Computed values

GeSSe (P63mc) was studied in PBE+D3(BJ) (remark: without LO-TO splitting), where its highest-frequency Γ mode without LO–TO splitting equals 354 cm⁻¹.